Calculated properties

1. outward hopping of atomic O at the Ru(10-10) facet, O adlayer at 4.3 at./nm² (3 at./cell), only the most weakly held atom starting below the surface, from its energetically preferred site within a depth of 2.15 Å to its preferred surface site: RPBE on rescaled rev-vdW-DF2 geometries (remark: not checked against measurements; the saddle leads to a state with another adatom moved) zero-point-exclusive overall barrier height 0.00 eV
2. Mo on Al's site near the interface of amorphous Al2O3 on monolayer MoS2, 2.3 Å into the amorphous Al2O3 from interface 1, at a site bonded to 4 O: HSE06+D3(BJ) (remark: one site in one model; one charge is only metastable; includes a wider rearrangement of the stack; not converged with the cell's size; a broken-symmetry spin state; its depth differs with its charge; this method missed its lab check; includes rebonding) vertical level for charge -1 → 0 above the VBM of monolayer MoS2 1.92 eV, relaxation energy after the vertical transition from charge -1 to 0 1.04 eV, ΔQ = (Σ m_i ΔR_i²)^½ between charge states 0 and -1 12.9 amu^½ Å
3. a-In-Zn-O (cation ratio In:Zn = 2:1), O atom (neighbours In at 2.06 Å (which has 5 O), In at 2.08 Å (5 O), In at 2.09 Å (4 O); 2.54 Å from the defect) at an O vacancy with one H 3.3 Å away (charge -1; as H on metal; the missing O was bonded to 3 In and 1 Zn; the metals nearest to the vacant site are In at 1.8 Å, In at 1.9 Å, In at 2.0 Å, In at 3.4 Å and In at 3.5 Å): r2SCAN ΔSCF (remark: not checked against measurements; a learned potential made the glass; metals trap two of the electrons, and in HSE06 such forms are almost never as stable as charge +1; without the cell's charged background, about 0.2 eV higher per unit of positive charge) ΔE_B(O 1s) with respect to the pristine-film O average -0.82 eV
4. N on O's site near the interface of amorphous Al2O3 on amorphous InGa3Zn2O8, 0.2 Å into the amorphous InGa3Zn2O8 from interface 1, at a site bonded to 1 Al + 1 Ga + 1 Zn: r2SCAN (remark: one site in one model; the glass itself may hold the carrier; includes a wider rearrangement of the stack; not converged with the cell's size; the same calculation in HSE06 missed its lab check) thermodynamic charge-state transition energy (+2/0) measured from the valence band top of amorphous InGa3Zn2O8 1.17 eV
5. a free-standing (100) film of 6 cation layers cut from polar orthorhombic (Pca21) ZrO2, polar axis c, with 1 × (O replaced by NH) on each face per 26 Å² cell: HSE06 on r2SCAN+rVV10 geometries (remark: not checked against measurements; the bare film is only metastable) E(products) − E(reactants) per O replaced by NH when the bare slab reacts with NH3 and liberates H2O 1.069 eV
6. NiSi in Pnma, La migration by the vacancy mechanism, on Si's site, paired with a vacancy of Si, axes b < a < c: RPBE on r2SCAN geometries (remark: the same calculation in r2SCAN missed its lab check; may not be converged with the cell's size; an upper bound) extrinsic diffusion activation energy (fixed vacancy concentration) -0.34 eV
7. gaseous C5F12, name: perfluoropentane: binary-encounter-Bethe (BEB) theory on G0W0 levels//ωB97X-D3(BJ) (remark: not checked against measurements) electron energy at the ionization cross section maximum 120 eV
8. HfZrO4 in No. 7, Hf vacancy next to a Ta dopant on a Hf site, polar orthorhombic, layer-by-layer Hf/Zr ordering on (001), defect charge -1: r2SCAN (remark: such values missed their lab check) initial-state O 1s core-level binding-energy shift relative to the perfect crystal (single atom 1.4 Å from the defect center, lower value of the 2 inequivalent sites at that distance) -0.43 eV, O 1s BE(defective) − BE(pristine), initial state only, single atom, higher-valued of 2 kinds of site at 1.4 Å from the defect centre -0.30 eV, O 1s initial-state CLS (binding-energy scale, perfect-crystal reference) of one atom at a distance of 2.5 Å from the defect centre 1.92 eV, O 1s initial-state CLS (binding-energy scale, perfect-crystal reference) of one atom at a distance of 2.7 Å from the defect centre 0.08 eV, O 1s initial-state CLS (binding-energy scale, perfect-crystal reference) of one atom at a distance of 2.9 Å from the defect centre 0.00 eV, initial-state O 1s core-level binding-energy shift relative to the perfect crystal (single atom 3.0 Å from the defect center, lower value of the 2 inequivalent sites at that distance) 0.13 eV